Simulation summary

RPBE on r²SCAN+rVV10 geometries gives a shorted capacitor of wurtzite Al0.67Sc0.33N (0001) between Ru(0001) electrodes (8 cation planes thick, ordered alloy with zigzag chains of the rarer cation, hcp Ru strained to fit the film, abrupt single-domain model, with 1/3 N removed for each outermost cation at its top interface, polarized toward the top interface) (remark: not checked against measurements) a shift in the top-electrode electron injection barrier, referenced to the stoichiometric interface of -0.85 eV.
LAK on r²SCAN geometries gives Ge-substituted InGaZnO4 (R3m, 25% of the Zn sublattice, 3.1×10²¹ cm⁻³) (host crystal with unmixed Ga and Zn layers at its undoped r2SCAN lattice constants, regularly spaced neutral dopants on sites with mirror symmetry only, without spin-orbit effects) (remark: not checked against measurements; the host is distorted throughout the cell; one dopant per cell can't show mixed charge states) a number of mobile carriers per dopant in the bands of the host of 0.00.